DFT results

| crystal | symmetry | case | method | remark | density of states within about 0.4 eV of the Fermi level [states/eV per atom] |
|---|---|---|---|---|---|
| Ta4NbC5 | C2/m | W substituting for Ta (site 2 of 2), 1 in 12 | DFT-r2SCAN | - | 0.315 |
| Ti2CN | R-3m | - | DFT-PBEsol | - | 0.321 |
| Ti2HfCN2 | Imm2 | neutral Hf monovacancy (V_{Hf}), 30-atom cell | DFT-PBEsol | - | 0.276 |
| TiCoNi2Si2 | Pmc2_1 | - | DFT-r2SCAN | doubtful: the average over energy may be far from the value at the Fermi level itself, and can even change the other way | 0.697 |
| W2Mo2SeTe7 | Pm | - | optB88-vdW | - | 0.294 |
| NiSbS | P213 | Pb substituting for Sb, 25% Pb | DFT (LDA) | - | 0.478 |
| In2AlN2As | Pm | Cd substitutional on Al (Cd_{Al}) (site 1 of 2), 1 in 4 | DFT-PBEsol | - | 0.086 |
| HfCoNiSi2 | C2/m | Ga substituting for Si (next to 3 Co, 1 Ni and 1 Si), 1 in 12 | DFT-PBEsol | - | 0.628 |